First-principles data

AFQMC on cohesion (with the RPA's size correction) run on MgTeO4 in P2/c finished: auxiliary-field QMC cohesive energy E_coh = 4.28 eV per atom, fraction of the cohesive energy due to electron correlation = 51 %
DD-r2SCANH with spin-orbit coupling run on BaAlF5 in P212121 finished: energy by which the lowest direct gap exceeds the band gap with the DD-r2SCANH functional = 0.00 eV